Computed values

Task: estimate the HSE06 on r²SCAN+rVV10 geometries result for the (31-40) 180° domain wall in wurtzite AlN (an IDB* with a kink every 3½ cells, whose step moves those kinks, at -2% biaxial strain across the polar axis) (remark: not checked against measurements).
Answer: wall energy 303.2 mJ/m² and barrier for the whole wall to move one step 179.3 mJ/m²

Task: estimate the r²SCAN+rVV10 result for the (31-40) 180° domain wall in wurtzite CdS (an IDB* with a kink every 3½ cells, whose step moves those kinks, at -3% biaxial strain across the polar axis) (remark: not checked against measurements).
Answer: wall energy 165 mJ/m², barrier for the whole wall to move one step 63.4 mJ/m², field that removes the barrier for the whole wall to move at 0 K 22 MV/cm and change in polarization across the wall 119.0 μC/cm²